Computed values

ScNb2B6 (P6/mmm, No. 191) by phonons alone in r2SCAN, at 300 K -> electron λ_mfp (300 K, r2SCAN) 14.6 nm
LuCuO2 (P63/mmc, No. 194), temperature: 300 by r2SCAN+U -> phonon thermal conductivity κph in the direction where it is highest, from the Boltzmann equation with r2SCAN+U at 300 K 23.91 W m-1 K-1, directionally averaged isotopically pure lattice thermal conductivity κ_lat at 300 K from the Boltzmann transport equation with r²SCAN+U 21.99 W m-1 K-1, four-phonon contribution to the total scattering rate of heat-carrying phonons at 300 K (BTE, r2SCAN+U) 9.8 %, mean free path at which the normalized cumulative κph reaches 0.5 at 300 K in r²SCAN+U BTE calculations 175.7 nm, κL along a at 300 K (BTE, r2SCAN+U) 20.60 W m-1 K-1, b-axis lattice thermal conductivity κl at T = 300 K from Boltzmann transport theory at the r²SCAN+U level 20.60 W m-1 K-1